Calculated properties

Crystal & Symmetry & Method & Bulk modulus [GPa] \\
\hline
WNb$_{2}$Ta & F$\bar{4}$3m & DFT (r2SCAN) & 215 \\
In$_{2}$BaSe$_{4}$ & Cccm & r2SCAN+rVV10 & 30 \\
PdNiHf$_{2}$ & C2/m & DFT (r2SCAN) & 160 \\
LaCoHf2N4 & Cmcm & DFT (r2SCAN) & 208 \\
AuAgZr & P2$_{1}$/m & DFT (r2SCAN) & 136 \\
Ga$_{2}$Zn$_{3}$Se$_{6}$ & R3 & DFT (r2SCAN) & 46 \\
Al$_{5}$Ru$_{6}$Mo & Immm & DFT (r2SCAN) & 236 \\
LaNi2Cu4 & I4/mmm & DFT (r2SCAN) & 128 \\